First-principles data

[r2SCAN+rVV10] Rb2FeI4 (space group P21), neutral Rb vacancy (7-fold site), 28-atom cell: net spin magnetization integrated over the cell = 17 μB, maximum atom-resolved spin moment = 3.667 μB
[vdW-DF-C09] NaCa2AgBr6 (space group R3), Lu substituting for Ca (site 1 of 2), 1 in 6 (remark: doubtful: the moment doesn't fit the electron count, so bands are partly filled on this k-mesh): net spin magnetization integrated over the cell = 0.778 μB, maximum atom-resolved spin moment = 0.364 μB
[r2SCAN] Cs2SbSnH (space group P-1, triclinic), neutral interstitial Cu (Cu_i), 30-site supercell: net spin magnetization integrated over the cell = 1 μB, maximum atom-resolved spin moment = 0.178 μB
[r2SCAN] GdWO4Cl (space group C2/m), Te substituting for Cl, 1 in 4: net spin magnetization integrated over the cell = 29 μB, maximum atom-resolved spin moment = 6.764 μB
[TASK] manganese chromium iron oxide Mn2Cr3FeO8 (space group R-3m, rhombohedral), neutral missing O atom (V_O) (next to 3 Cr and 1 Mn), 28-site supercell: net spin magnetization integrated over the cell = 8 μB, maximum atom-resolved spin moment = 4.580 μB
[PBEsol] InNa3P2O8 (space group C2/m, monoclinic), substitutional N on the O site (N_O) (site 3 of 3), 1 out of 24: net spin magnetization integrated over the cell = 1 μB, maximum atom-resolved spin moment = 0.489 μB
[PBEsol] barium manganese oxide Ba2MnO3 (space group C2/c, monoclinic), substitutional Rb on the Ba site (Rb_Ba) (site 2 of 2), 1 out of 8 (remark: not the ground state): net spin magnetization integrated over the cell = 19 μB, maximum atom-resolved spin moment = 3.682 μB
[HSE06] wurtzite ZnTe (space group P63mc), Ni substituting for Zn, 1 in 18: net spin magnetization integrated over the cell = 2 μB
[PBEsol] CuAu-ordered CuInS2 (space group P-4m2), Mn substituting for Cu, 1 in 8 (remark: doubtful: the moment doesn't fit the electron count, so bands are partly filled on this k-mesh): net spin magnetization integrated over the cell = 4.261 μB, maximum atom-resolved spin moment = 3.765 μB
[vdW-DF] cesium silver iridium chloride Cs2AgIrCl6 (space group Fm-3m, cubic), neutral missing Cs atom (V_Cs), 30-site supercell: net spin magnetization integrated over the cell = 0.999 μB, maximum atom-resolved spin moment = 0.260 μB
[r2SCAN] RaB2SnO6 (space group R-3, rhombohedral), neutral B self-interstitial (B_i), 40-site supercell: net spin magnetization integrated over the cell = 1 μB, maximum atom-resolved spin moment = 0.569 μB
[HSE06] BaZrO3 (space group I4/mcm), Ta substituting for Zr, 1 in 8 (remark: doubtful): net spin magnetization integrated over the cell = 0.000 μB, maximum atom-resolved spin moment = 0.000 μB